Task: estimate the PET-OMat-S (machine-learned potential) result for Sn3PbSe2Te2 (Fmm2).
Answer: average volume per atom 31.9 Å3/atom